Computed values

Compound	Theory	Remark	Allen–Feldman (AF) thermal conductivity at T = 300 K [W m⁻¹ K⁻¹]	Thermal diffusivity α at 300 K [mm²/s]
amorphous 67TiO2–24WO3–9SiO2 (mol%)	r²SCAN+rVV10	a learned potential made the glass; this method failed its lab check; its conductivities tend to be low	0.796	0.361